{"compound": "Br1 Cl2 I1", "space_group": "P-1, No. 2", "system": "external pressure of 4 GPa", "method": "DFT-LDA", "remark": "without LO-TO splitting", "top zone-centre optical mode [cm^-1]": 304}